First-principles data

- Zn2P2O7 [P-1]: DFT-HSE06 net magnetic moment μ 0.00 μ_B/atom
- K₃NaMg₂Si₂O₈ [P4̄]: r2SCAN+rVV10 net magnetic moment μ 0.00 μ_B/atom
- Pd₅Au₇ [C2/m]: DFT-r2SCAN net magnetic moment μ 0.00 μ_B/atom
- Sc₈C₃P₄ [R3̄m]: DFT-r2SCAN (remark: the magnetic order is undecided) net magnetic moment μ 0.07 μ_B/atom
- Ba₂MgTaO₆ [Fm3̄m]: DFT-r2SCAN net magnetic moment μ 0.10 μ_B/atom
- SnGeTe₂ [P2/m]: DFT-r2SCAN net magnetic moment μ 0.00 μ_B/atom
- Cs4Te3SeS2 [Pm]: r2SCAN+rVV10 net magnetic moment μ 0.00 μ_B/atom
- CsGe₇P₁₅ [R3m]: r2SCAN+rVV10 net magnetic moment μ 0.00 μ_B/atom
- Mn₂HF₃ [P4₂/m]: r2SCAN+U net magnetic moment μ 0.00 μ_B/atom
- CsTi₂V₃O₁₂ [R3̄c]: r2SCAN+U net magnetic moment μ 0.00 μ_B/atom
- LiSr₄CeCd₄P₇ [R3m]: DFT-r2SCAN net magnetic moment μ 0.00 μ_B/atom
- CuZr₂N₃ [R3̄m]: DFT-r2SCAN net magnetic moment μ 0.00 μ_B/atom
- La₂YCu₂O₄Se₂ [I4/mmm]: DFT-r2SCAN net magnetic moment μ 0.00 μ_B/atom
- MnPdPt2O6 [R3]: r2SCAN+U net magnetic moment μ 0.00 μ_B/atom
- Ag₂HgSnSe₄ [I4̄2m]: r2SCAN+rVV10 net magnetic moment μ 0.00 μ_B/atom
- TlInSeS [R3m]: DFT-r2SCAN net magnetic moment μ 0.00 μ_B/atom
- Ca₃YCoHf₆Ti₅O₂₈ [P1]: r2SCAN+rVV10 net magnetic moment μ 0.00 μ_B/atom
- CsReO₄ [Cmc2₁]: PBE0 net magnetic moment μ 0.00 μ_B/atom
- FeGa₂N₃ [I4̄m2]: DFT-r2SCAN net magnetic moment μ 0.00 μ_B/atom
- GaVO₄ [R3c]: DFT-r2SCAN net magnetic moment μ 0.00 μ_B/atom
- In₂BiTe [P4/mmm]: DFT-PBEsol net magnetic moment μ 0.00 μ_B/atom
- NaDyF₄ [P1]: DFT-r2SCAN (remark: 4f moments left out) net magnetic moment μ 0.00 μ_B/atom
- Ca4Ir6O19 [I23]: DFT-r2SCAN net magnetic moment μ 0.00 μ_B/atom
- Cu₃Pa₇O₁₉ [P6₃/m]: r2SCAN+U net magnetic moment μ 0.00 μ_B/atom
- MgRuSe₄ [P2₁/c]: DFT-r2SCAN net magnetic moment μ 0.00 μ_B/atom
- Tl₂Au₄S₃ [Pmmn]: DFT-r2SCAN net magnetic moment μ 0.00 μ_B/atom
- Hg₂Zn₃S₅ [Imm2]: r2SCANh net magnetic moment μ 0.00 μ_B/atom
- downeyite (SeO₂): HSE06+D3 net magnetic moment μ 0.00 μ_B/atom
- TaWN₂ [P6̄m2]: DFT-PBEsol net magnetic moment μ 0.00 μ_B/atom
- ScHfN₂ [Pmmn]: DFT-r2SCAN net magnetic moment μ 0.00 μ_B/atom
- Y₈N₇ [Fm3̄m]: DFT-r2SCAN net magnetic moment μ 0.00 μ_B/atom
- CaGaAl₃ON₄ [R3m]: DFT-r2SCAN net magnetic moment μ 0.00 μ_B/atom